First-principles data

bare Ru(0001), C atom (bonded to O and Ru, and to 3 Ru of the surface; one of 3 alike) of intact adsorbed tricarbonyl(1,3-cyclohexadiene)ruthenium, coverage 0.99 per nm²
functional: PBEsol ΔSCF on r²SCAN+rVV10 geometries
remark: its lab check passed, but had no case like this; at best metastable, as a reacted form is lower
Fermi-referenced C 1s XPS binding energy calibrated to a single measured peak: 285.58 eV

α-cristobalite SiO₂ (101) with silanol number αOH = 4.9 nm⁻² (single silanols), C atom (in C4H12N2Si; bonded to 3 H and N; one of 4 alike) of the adsorbed product of the step O-SiH(NMe2)2* + H → O-Si(NMe2)2* + H2 (earlier: SiH(NMe2)3 binds at O-H and loses NMe2 as HNMe2), adsorption density 0.61 nm⁻²
functional: r²SCAN ΔSCF on r²SCAN+rVV10 geometries
remark: its lab check passed, but had no case like this; the product may have lower forms
C 1s core-electron binding energy (CEBE) from the adsorbate-free substrate's vacuum level on a scale anchored to one measured line: 291.11 eV